[r²SCAN shifted to the HSE06 gap] Sr2RuSbO6 (P2_1/c): refractive index at 589 nm (along c) = 2.28, refractive index at 589 nm (perpendicular to the bc plane) = 2.68, refractive index at 589 nm (along b) = 3.03
[r²SCAN] Au3Bi (Pmmn): field gradient Vzz (Bi) = 24.9 ×10²¹ V/m², field gradient's asymmetry (Bi) = 0.42, quadrupole coupling size (Bi) = 254 MHz, highest NQR line (Bi) = 41.8 MHz
[r²SCAN] Cs4Au7Sn2 (R-3m): interband ε2 (3 eV) = 8.4, interband ε2 (5 eV) = 4.3
[r²SCAN+rVV10 shifted to the HSE06 gap] K2SbCl5 (P2_1/c): refractive index at 589 nm (at 52° from a) = 1.88, refractive index at 589 nm (along b) = 1.90, refractive index at 589 nm (at 32° from c) = 1.97